With hybrid DFT (HSE06), we obtain for neutral V_Hf (14-fold site) in AuFe2Hf5 [I4/mcm] (32-atom supercell, referenced to the pure elements) (remark: doubtful: it includes the strain energy of another functional's geometry) an energy of formation of 1.9 eV.
Calculations on a neutral Mn vacancy (next to 4 Ge and 8 Mn) in Mn6GeSi [P4/mmm] (32-atom cell, from the pure elements) with DFT-PBEsol yield an energy of formation of 1.6 eV.
With hybrid DFT (HSE06), we obtain for a neutral C vacancy in Y2CN2O2 [P63/mmc] (42-atom cell, from the pure elements) an energy of formation of 3.6 eV.
With TM, we obtain for a neutral Sr vacancy in Sr2MoAlO6 [Fm-3m] (40-atom cell, from the pure elements) (remark: doubtful: it includes the strain energy of another functional's geometry) an energy of formation of 4.6 eV.
With MACE-MPA-0 (machine-learned potential), we obtain for neutral N_As in AsB3NP [Cm] (24-atom supercell, referenced to the pure elements) (remark: doubtful: it relaxed to a cell whose proportions differ from the given one's by over 8%) an energy of formation of -0.7 eV.
Calculations on a neutral Se-on-Te antisite (site 3 of 4) in Ge7SSe2Te4 [Cm] (42-atom cell, from the pure elements) with MS0 (remark: doubtful: it includes the strain energy of another functional's geometry) yield an energy of formation of -0.1 eV.
Calculations on neutral V_Zr in AsRhZr [F-43m] (24-atom supercell, referenced to the pure elements) with hybrid DFT (HSE06) (remark: doubtful: it includes the strain energy of another functional's geometry) yield an energy of formation of 5.9 eV.
Calculations on neutral V_Sn in ordered Sn0.125Ge0.125Si0.75 [Pmm2] (32-atom supercell, referenced to the pure elements) with DFT (r2SCAN) yield an energy of formation of 2.6 eV.